[vdW-DF-C09] NiRu2Hf3 (I4/mmm), I4/mmm order with 67% unlike pairs (remark: doubtful: it includes the strain energy of another functional's geometry): total energy with respect to the P4/mmm-ordered phase = 15.66 meV/atom
[optB88-vdW] La2SbSe (Fd-3m) (remark: doubtful: it includes the strain energy of another functional's geometry): total energy with respect to the P4/mmm-ordered phase = -11.31 meV/atom